Task: estimate the rev-vdW-DF2 with HSE06 band edges result for a K interstitial defect (K_i) in monoclinic ZrO2 [#14] (with the pure elements as reservoirs) (remark: a lower state may be missing; not checked against measurements).
Answer: ΔH_f (E_F = E_VBM + E_g/2) 3.56 eV and stable charge state q at midgap E_F 1 e

Q: What does r2SCAN with HSE06 band edges give for Ta on the Si site (TaSi) in ordered Ge0.25Si0.75 [#115] (an ordered alloy, on the 2g site with 2 Si + 2 Ge neighbours at a mean 2.38 Å, with the pure elements as reservoirs) (remark: not checked against measurements)?
A: The ΔH_f (E_F = E_VBM + E_g/2) is 3.32 eV and the stable charge state q at midgap E_F is 0.00 e.

Q: What does rev-vdW-DF2 with HSE06 band edges give for B on the Sc site (BSc) in cubic Sc2O3 (on the 24d site with 6 O neighbours at a mean 2.12 Å, with the pure elements as reservoirs) (remark: not checked against measurements)?
A: The ΔH_f (E_F = E_VBM + E_g/2) is 4.96 eV and the stable charge state q at midgap E_F is 0.00 e.

Task: estimate the r2SCAN with HSE06 band edges result for Cr on the Hf site (CrHf) in monoclinic HfO2 [#14] (with the pure elements as reservoirs) (remark: not checked against measurements).
Answer: ΔH_f (E_F = E_VBM + E_g/2) 5.21 eV and stable charge state q at midgap E_F -1 e

Q: What does r2SCAN with HSE06 band edges give for B on the Y site (BY) in YAG (Y3Al5O12) (with the pure elements as reservoirs) (remark: not checked against measurements)?
A: The ΔH_f (E_F = E_VBM + E_g/2) is 6.95 eV and the stable charge state q at midgap E_F is 0.00 e.

Q: What does r2SCAN+rVV10 with HSE06 band edges give for interstitial Si in 2H-MoS2 [P63/mmc] (with the pure elements as reservoirs) (remark: a lower state may be missing; not checked against measurements)?
A: The ΔH_f (E_F = E_VBM + E_g/2) is 3.09 eV and the stable charge state q at midgap E_F is 2 e.

Q: What does r2SCAN+rVV10 with HSE06 band edges give for a Cu interstitial defect (Cu_i) in alpha-SnO [#129] (with the pure elements as reservoirs) (remark: an unsure finite-size correction; a lower state may be missing; not checked against measurements)?
A: The ΔH_f (E_F = E_VBM + E_g/2) is 1.74 eV and the stable charge state q at midgap E_F is 1 e.

Task: estimate the rev-vdW-DF2 with HSE06 band edges result for Na on the Ta site (NaTa) in ferroelectric LiTaO3 (with the pure elements as reservoirs) (remark: not checked against measurements).
Answer: ΔH_f (E_F = E_VBM + E_g/2) 8.65 eV and stable charge state q at midgap E_F -4 e

Q: What does HSE06 give for a Ta interstitial defect (Ta_i) in CuAu-ordered Ga0.5Al0.5As [#115] (an ordered alloy, with the pure elements as reservoirs) (remark: a lower state may be missing; a hybrid suits this metal reservoir poorly; not checked against measurements)?
A: The ΔH_f (E_F = E_VBM + E_g/2) is 3.63 eV, the stable charge state q at midgap E_F is 1 e, the formation energy (charge +2, Fermi level at VBM) is 1.79 eV, the formation energy (charge +1, Fermi level at VBM) is 2.70 eV and the formation energy (charge 0, Fermi level at VBM) is 4.03 eV.

Q: What does HSE06 give for Pt on the Si site (PtSi) in α-Si3N4 (on the 6c site with 4 N neighbours at a mean 1.74 Å, with the pure elements as reservoirs) (remark: a hybrid suits this metal reservoir poorly; not checked against measurements)?
A: The ΔH_f (E_F = E_VBM + E_g/2) is 7.73 eV, the stable charge state q at midgap E_F is -1 e, the formation energy (charge +2, Fermi level at VBM) is 6.79 eV, the formation energy (charge +1, Fermi level at VBM) is 7.07 eV, the formation energy (charge 0, Fermi level at VBM) is 8.32 eV and the formation energy (charge -1, Fermi level at VBM) is 10.80 eV.

Q: What does rev-vdW-DF2 with HSE06 band edges give for Si on the Ge site (SiGe) in rhombohedral GeTe (with the pure elements as reservoirs) (remark: not checked against measurements)?
A: The ΔH_f (E_F = E_VBM + E_g/2) is 0.62 eV and the stable charge state q at midgap E_F is 0.00 e.

Q: What does r2SCAN+rVV10 with HSE06 band edges give for Ge on Ga's site in zinc-blende GaSb [F-43m] (with the pure elements as reservoirs) (remark: an unsure finite-size correction; not checked against measurements)?
A: The ΔH_f (E_F = E_VBM + E_g/2) is 1.00 eV and the stable charge state q at midgap E_F is 1 e.

Q: What does rev-vdW-DF2 with HSE06 band edges give for Cd on the W site (CdW) in tungstenite (WS2) [#194] (with the pure elements as reservoirs) (remark: not checked against measurements)?
A: The ΔH_f (E_F = E_VBM + E_g/2) is 5.30 eV and the stable charge state q at midgap E_F is -1 e.

Task: estimate the HSE06 result for interstitial Li in rutile TiO2 [P42/mnm] (with the pure elements as reservoirs) (remark: a lower state may be missing; not checked against measurements).
Answer: ΔH_f (E_F = E_VBM + E_g/2) -2.71 eV, stable charge state q at midgap E_F 1 e, formation energy (charge +1, Fermi level at VBM) -4.42 eV and formation energy (charge 0, Fermi level at VBM) -1.20 eV

Q: What does HSE06 give for a Ta interstitial defect (Ta_i) in cubic SrTiO3 [#221] (with the pure elements as reservoirs) (remark: a lower state may be missing; an unsure finite-size correction; a hybrid suits this metal reservoir poorly; not checked against measurements)?
A: The ΔH_f (E_F = E_VBM + E_g/2) is -1.77 eV, the stable charge state q at midgap E_F is 5 e and the formation energy (charge +5, Fermi level at VBM) is -10.09 eV.

Q: What does rev-vdW-DF2 with HSE06 band edges give for a Mn interstitial defect (Mn_i) in 2H-WSe2 (with the pure elements as reservoirs) (remark: a lower state may be missing; not checked against measurements)?
A: The ΔH_f (E_F = E_VBM + E_g/2) is 2.47 eV and the stable charge state q at midgap E_F is 1 e.

Task: estimate the r2SCAN with HSE06 band edges result for Mg on the Hf site (MgHf) in ordered Hf0.5Zr0.5O2 [#2] (an ordered alloy, with the pure elements as reservoirs) (remark: not checked against measurements).
Answer: ΔH_f (E_F = E_VBM + E_g/2) 4.65 eV and stable charge state q at midgap E_F -2 e

Q: What does r2SCAN with HSE06 band edges give for P on the Si site (PSi) in HfSiO4 [#141] (with the pure elements as reservoirs) (remark: not checked against measurements)?
A: The ΔH_f (E_F = E_VBM + E_g/2) is 1.97 eV and the stable charge state q at midgap E_F is 1 e.

Task: estimate the r2SCAN with HSE06 band edges result for Cl on the O site (ClO) in corundum-type Ga2O3 (with the pure elements as reservoirs) (remark: not converged with the cell's size; not checked against measurements).
Answer: ΔH_f (E_F = E_VBM + E_g/2) 3.13 eV and stable charge state q at midgap E_F 1 e

Q: What does HSE06 give for a Pd interstitial defect (Pd_i) in ZB InP (with the pure elements as reservoirs) (remark: a lower state may be missing; a hybrid suits this metal reservoir poorly; not checked against measurements)?
A: The ΔH_f (E_F = E_VBM + E_g/2) is 0.48 eV, the stable charge state q at midgap E_F is 0.00 e, the formation energy (charge +1, Fermi level at VBM) is 0.34 eV and the formation energy (charge 0, Fermi level at VBM) is 0.48 eV.

Q: What does HSE06 give for Zr on the Mo site (ZrMo) in 2H-MoSe2 [#194] (with the pure elements as reservoirs) (remark: a hybrid suits this metal reservoir poorly; not checked against measurements)?
A: The ΔH_f (E_F = E_VBM + E_g/2) is -1.32 eV, the stable charge state q at midgap E_F is -1 e, the formation energy (charge -1, Fermi level at VBM) is -0.62 eV and the formation energy (charge -2, Fermi level at VBM) is 0.10 eV.

Q: What does HSE06 give for a P interstitial defect (P_i) in AlSb [#216] (with the pure elements as reservoirs) (remark: a lower state may be missing; not checked against measurements)?
A: The ΔH_f (E_F = E_VBM + E_g/2) is 2.41 eV, the stable charge state q at midgap E_F is -1 e, the formation energy (charge +1, Fermi level at VBM) is 1.93 eV and the formation energy (charge -1, Fermi level at VBM) is 3.29 eV.

Q: What does rev-vdW-DF2 with HSE06 band edges give for interstitial Ta in 3C-SiC [F-43m] (with the pure elements as reservoirs) (remark: a lower state may be missing; not checked against measurements)?
A: The ΔH_f (E_F = E_VBM + E_g/2) is 9.30 eV and the stable charge state q at midgap E_F is 2 e.

Q: What does r2SCAN with HSE06 band edges give for an As interstitial defect (As_i) in ordered In0.125Al0.875N [#8] (an ordered alloy, with the pure elements as reservoirs) (remark: a lower state may be missing; not checked against measurements)?
A: The ΔH_f (E_F = E_VBM + E_g/2) is 7.44 eV and the stable charge state q at midgap E_F is 1 e.